Calculated properties

Crystal  Space group  System  Method  Remark  Result
a-HfO2 on a-SiO2  -  O atom (bonded to 1 O at 1.45 Å, 1 Si at 1.75 Å and 1 Hf at 2.33 Å; bonded to the added O; 1.7 Å into the amorphous SiO2 from the interface) at interstitial O (charge 0; 2.2 Å into the amorphous SiO2 from the interface) in a stack  HSE06 ΔSCF  atoms' shifts narrowly missed their lab check; one small model of the interface  O 1s chemical shift relative to the same atom in the absence of the defect 1.58 eV
bare Ru(0001)  -  gain peak (mostly the antisymmetric C-H stretch of CH3 bonded to Pt) in the infrared difference spectrum (after less before, reacting groups only, field normal to the surface, 20 cm-1 line width) of the step Pt(MeCp)Me3 → C9H15Pt* + H* (Pt(MeCp)Me3 dissociates at a C-H bond of the ring's methyl), 1.0 nm² cell  r²SCAN+rVV10  not checked against measurements; the product may have lower forms  integrated absorption intensity A gained per cell, as for one IR line of equal height 42 km/mol
β-Si3N4(0001) slab terminated by 6.0 NH2 and 6.0 NH per square nanometer of surface  -  N atom (in a molecule with no bond to the surface; bonded to 2 C and Zr; accepting an H bond from N; one of 4 alike) of intact adsorbed Zr(NEtMe)4, coverage 0.67 × 10¹⁴ cm⁻²  r²SCAN+rVV10  -  smallest bonded N–C distance 1.45 angstrom; maximum N–C bond length 1.46 angstrom; d(N–Zr) 2.07 angstrom; H-bond distance as acceptor, measured to the H on the donor N 2.39 angstrom; height h above the top non-H atom of the adsorbate-free slab 3.0 angstrom
MoCl4* on Mo3Si(110) (Si-terminated) with 5.9 I per nm² pre-adsorbed  -  1.35 nm² of surface per periodic cell  rev-vdW-DF2  -  net charge of the adsorbed species by Bader analysis -0.13 e; work function change upon adsorption, ΔΦ 0.65 eV; top harmonic vibrational frequency of the adsorbed species 409 1/cm
amorphous GaZnO_x (Ga/Zn = 1/5)  -  Zn atom (bonded to 4 O; 3.74 Å from the defect) at an O vacancy (charge +2; the missing O was bonded to 4 Zn; nearest metals Zn at 2.1 Å, Zn at 2.4 Å, Zn at 2.5 Å, Zn at 2.5 Å and Zn at 3.0 Å)  r²SCAN  such values missed their lab check; a learned potential made the glass  ⁶⁷Zn C_Q 33.1 MHz; η (EFG) 0.48
Re adatom on free-standing 1H-WSe2 monolayer with a WSe_6 vacancy, one W removed with all six nearest Se  -  -  r²SCAN+rVV10  not checked against measurements; the empty opening is metastable; the atom falls into the opening, which then holds it; leaving the opening costs more  barrier to cross the sheet from its landing position 0.00 eV
polar orthorhombic ZrO2 (space group Pca2_1) with 3.12% of the cations replaced by Y and 1.56% of the anions replaced by H  -  stress-free cell, one SQS of composition Zr31YO63H, uniform +P to -P reversal, polar ↔ spacer layers  PBEsol  not checked against measurements  activation barrier for ferroelectric switching 44.0 meV per formula unit; energy of the switched state relative to the initial state, with the dopant sites unchanged 10.4 meV per formula unit; spontaneous polarization Ps (half the switched charge along c) 52.8 μC cm⁻²
ordered In0.25Al0.75As  P-43m  phosphorus dopant on an indium site (P_In), ordered alloy  DD-RSH-CAM  -  nearest-neighbor P-As distance (charge state +2) 2.38 angstrom; magnitude of the P displacement from its lattice site for defect charge +2 0.02 angstrom; nearest-neighbor P-As distance (charge state 0) 2.51 angstrom; magnitude of the P displacement from its lattice site for defect charge 0 0.01 angstrom; nearest-neighbor P-As distance (charge state -1) 2.40 angstrom; magnitude of the P displacement from its lattice site for defect charge -1 1.14 angstrom